DFT results

Within r2SCAN+SOC, V₂RhPt₃ [Pmm2] is found to have a formation energy from the elements of -0.53 eV/atom.
CrBO₄ [I-4] was studied in HSE06, where its magnetization M equals 0.17 μB/atom.
Ag6Cu [Immm] was studied in HSE06, where its theoretical band gap equals 0.00 eV.
Within GGA-PBEsol, La₃YLu₄O₁₂ [Pm] is found to have a calculated density of 8.210 g cm⁻³, an average nearest-neighbor distance of 2.218 Å, an a-axis length of 5.726 Å, a b-axis lattice constant of 8.298 Å, a c-axis lattice parameter of 5.949 Å and a β (conventional cell) of 90.08 degrees.
Within r2SCAN+D3(BJ), the (101) facet of Ta₂Ge [I4/mcm] (slab thickness = 4.0 Å) is found to have a surface formation energy of 2.41 J/m².
Hf₂NiAs [P2₁/m] was studied in GGA-PBEsol, where its D(E) averaged from about 0.4 eV below to about 0.4 eV above EF equals 0.664 states/eV per atom.
The (110) surface of Sc3Co2Pd [P4/mmm] (8.9 Å film) was studied in GGA-PBEsol, where its magnetization M equals 0.00 μB/atom.
Within r²SCAN, MgBeZn₂Te₄ [Pm] is found to have a volume per atom of 28.1 Å³ per atom.
I_Te in Ag₂ZnSiTe₄ [I-4] (on 1 of 20 sublattice sites) was studied in SCAN+rVV10, where its net μ_spin per cell equals 1 μ_B and its largest single-site spin moment (m_max) equals 0.199 μ_B.
Inᵢ⁰ in ordered In₀.₆Al₀.₄N [Imm2] (30-atom simulation cell) was studied in r²SCAN, where its largest host-atom relaxation distance equals 1.014 Å.
Pb5SnSe5S [Pm] was studied in r²SCAN, where its direction-averaged hole mass mh (harmonic mean) equals 0.117 m_e and its E_mix (ref. Pb₅SnS₆ and Pb₅SnSe₆, both P2/m) equals 3.596 meV per atom.
Within r²SCAN, Hf_Ir⁰ in HfFeIr₂Co₂Ga₂ [P-4m2] (32-atom simulation cell) is found to have a D(E) averaged from about 0.4 eV below to about 0.4 eV above EF of 0.445 states/eV per atom, a spin polarization P close to the Fermi level of -6.51 %, a net μ_spin per cell of 21.11 μ_B and a largest single-site spin moment (m_max) of 3.016 μ_B.
The (100) surface of Fe2RhAu [I4/mmm] (5.7 Å film) was studied in MS-B86bl (remark: doubtful: it includes the strain energy of another functional's geometry), where its surface formation energy equals 2.04 J/m².
La₃Ir₃Ga₂ [P2₁/m] was studied in r²SCAN, where its a-axis length equals 4.152 Å, its b-axis lattice constant equals 14.31 Å and its c-axis lattice parameter equals 6.344 Å.
Ga3Al2As4Sb [C2] was studied in HSE06, where its a-axis length equals 5.771 Å, its b-axis lattice constant equals 28.86 Å, its c-axis lattice parameter equals 4.080 Å, its calculated density equals 4.730 g cm⁻³, its average nearest-neighbor distance equals 2.485 Å and its mean As–neighbor distance (4 nearest neighbors) equals 2.474 Å.
Within HSE06, the (11-20) surface of Nb2CN [P-6m2] (4.5 Å film) is found to have a D(E) averaged from about 0.2 eV below to about 0.2 eV above EF of 0.475 states/eV per atom.